Computed values

At the r²SCAN level, V2PtSi2 in P4/mbm shows a density of states at the Fermi level of 0.15 per eV per atom. At the r²SCAN level, Rh<sub>2</sub>ZnGa in Fm-3m, No. 225 shows a density of states at the Fermi level of 0.27 per eV per atom. According to r²SCAN, Hf3Rh4Zn in P4/mmm has a density of states at the Fermi level of 0.61 per eV per atom. At the r²SCAN level, CaLa<sub>8</sub>Rh<sub>4</sub> in C2/m, No. 12 shows a density of states at the Fermi level of 0.81 per eV per atom. At the r²SCAN level, ordered Mg<sub>0.5</sub>Zn<sub>1.5</sub>Cu in Cmcm, No. 63 shows a density of states at the Fermi level of 0.27 per eV per atom. According to r²SCAN, BaCuZnGe<sub>2</sub> in I-4m2, No. 119 has a density of states at the Fermi level of 0.31 per eV per atom. According to r²SCAN, SrZn<sub>2</sub>In<sub>2</sub> in I4/mmm, No. 139 has a density of states at the Fermi level of 0.34 per eV per atom. At the r²SCAN level, Sc<sub>4</sub>AuZn<sub>3</sub> in P4/mmm, No. 123 shows a density of states at the Fermi level of 0.69 per eV per atom. According to r²SCAN+U, Na2TlNiO4 in P2/m has a density of states at the Fermi level of 0.035 per eV per atom. At the r²SCAN level, Ho5Au2Bi in I4/mcm shows a density of states at the Fermi level of 0.78 per eV per atom. According to r²SCAN+rVV10, TaSe2 in R-3m has a density of states at the Fermi level of 0.54 per eV per atom. At the r²SCAN+rVV10 level, Cs<sub>3</sub>In<sub>2</sub>Bi<sub>3</sub> in Cmcm, No. 63 shows a density of states at the Fermi level of 0.035 per eV per atom. At the r²SCAN level, Sc<sub>4</sub>NiPt<sub>2</sub> in R-3m, No. 166 shows a density of states at the Fermi level of 0.56 per eV per atom. At the r²SCAN level, TiCuAu in I4mm, No. 107 shows a density of states at the Fermi level of 0.36 per eV per atom. According to r²SCAN, YSc<sub>3</sub>Pt<sub>2</sub> in Pmc2<sub>1</sub>, No. 26 has a density of states at the Fermi level of 0.92 per eV per atom. At the r²SCAN+U level, NiGeAsO6 in P-31c shows a density of states at the Fermi level of 0.30 per eV per atom. At the r²SCAN level, Y<sub>5</sub>Ru<sub>4</sub>Rh in P4/mmm, No. 123 shows a density of states at the Fermi level of 0.53 per eV per atom. According to r²SCAN, ZrTaN in P4/nmm has a density of states at the Fermi level of 0.47 per eV per atom. At the r²SCAN level, Zr<sub>4</sub>Ru<sub>3</sub>Pd in Pmmm, No. 47 shows a density of states at the Fermi level of 0.63 per eV per atom. According to r²SCAN, V<sub>6</sub>Rh<sub>12</sub>Zn in R-3, No. 148 has a density of states at the Fermi level of 0.82 per eV per atom. According to r²SCAN, Mg<sub>6</sub>RhAu<sub>3</sub> in P2<sub>1</sub>/m, No. 11 has a density of states at the Fermi level of 0.28 per eV per atom. According to r²SCAN, Ba2MgSn3 in Cm has a density of states at the Fermi level of 0.099 per eV per atom. According to r²SCAN, LaIr<sub>2</sub>GaSn in P4/nmm, No. 129 has a density of states at the Fermi level of 0.67 per eV per atom. According to r²SCAN, Sr<sub>2</sub>Pd<sub>3</sub>AgZn<sub>4</sub> in P-4m2, No. 115 has a density of states at the Fermi level of 0.38 per eV per atom.